Computed values

Crystal  Space group  Case  Method  Remark  Result
baddeleyite (ZrO2)  -  vacancy-Ti pair (Vac_O–Ti_Zr), charge -1, spin 1/2, on the O site with 3 Zr at a mean 2.09 Å, about C1 symmetry, nucleus: O with 2 Zr at 2.03 to 2.12 Å and 1 Ti at 2.04 Å, 2.04 Å from the atom with the most spin  r2SCAN on HSE06 geometries  the sign means little, as η is near 1  ¹⁷O NQCC -0.58 MHz
monoclinic HfO2  P21/c  Ba on Hf's site next to Ti on Hf's site, charge -1, spin 1/2, about C1 symmetry, nucleus: O with 1 O at 2.04 Å and 3 Hf at 2.11 to 2.23 Å, with the most spin  r2SCAN on HSE06 geometries  this charge is never the stable one  ¹⁷O NQCC -7.78 MHz; net spin within the atom's Voronoi cell 0.561 electrons
θ-Al2O3  C2/m  Hf on Al's site next to interstitial H, charge -1, spin 1/2, on the Al site with 6 O at a mean 1.93 Å, about Cs symmetry, nucleus: O with 3 Al at 1.77 to 1.82 Å, 3.48 Å from the atom with the most spin  r2SCAN on HSE06 geometries  -  ¹⁷O NQCC 3.45 MHz; net spin within the atom's Voronoi cell 0.056 electrons